Calculated properties

formula  system  method  remark  maximum force opposing ejection of the Br atom [eV/Å]  height gained by the bromine atom at the force maximum [angstrom]  polar emission angle as the Br comes clear of the surface [deg]  kinetic energy of Br parallel to the surface at the moment of escape [eV]  substrate kinetic energy as the bromine atom escapes from the surface [eV]  greatest atomic displacement in the substrate at the instant the recoiling Br escapes [angstrom]
(110) surface of molybdenum, initially bare, with 4.8 bromine atoms added per square nanometer  recoil ejection of Br from the surface, kick along the outward normal to the Br atom, which has 3 Br-Mo bonds to the surface and is outermost, 0.84 nm² cell at 0 K, one trajectory after a recoil of 4.395 eV  r2SCAN molecular dynamics  the fragment may still share charge with the slab where its flight was stopped  1.92  0.70  4  0.00  0.08  0.16